Computed values

[LDA] Ca4Co4BC3 (I4mm) (remark: doubtful: it includes the strain energy of another functional's geometry): energy of mixing from CaCoC and CaCoB in the P4/nmm structure = 2.834 meV/atom